{"compound": "GeNiSc", "space_group": "No. 62", "method": "r2SCAN", "net magnetization [Bohr magnetons per atom]": 0.00}
{"compound": "Bi₇O₁₈Ta₃", "space_group": "No. 1", "method": "HSE06", "calculated Eg [eV]": 3.71}